{"formula": "clean m-HfO2(001)", "case": "surface Hf atom (bonded to 6 O; 0.9 Å below the adsorbate-free surface's top heavy atom) beside reacted SiHMe3 (split into C3H9Si (on Hf and O) and H (on Hf)), at a coverage of 0.95/nm²", "xc": "PBEsol ΔSCF on r²SCAN+rVV10 geometries", "remark": "its lab check passed, but had no case like this; the surface is metastable, as it has a lower form; other products may be lower; less sure for a transition metal in a compound", "Hf 4f7/2 binding energy shift relative to the substrate peak [eV]": -0.03}